DFT results

| crystal | symmetry | method | absorption of a small sphere in water (400 to 700 nm) [μm²/μm³] | absorption of a small sphere in water (700 to 1350 nm) [μm²/μm³] |
|---|---|---|---|---|
| Tb₃CuAl₃Ge₂ | P6̄2m | r2SCAN meta-GGA | 12 | 3.4 |
| YMg₃Ni₂ | C2/m | r2SCAN meta-GGA | 20 | 5.2 |
| Pt₈Al₂Si | C2/m | r2SCAN meta-GGA | 15 | 4.4 |
| CaPt₅Ge₂ | Immm | r2SCAN meta-GGA | 17 | 5.0 |